With r2SCAN meta-GGA, we obtain for intergranular diffusion of Ge along the Σ5 (310)[001] symmetrical tilt boundary in fcc Rh (remark: this method missed its lab check) a segregation energy from its most stable site in bulk Rh (negative if bound) of -0.61 eV.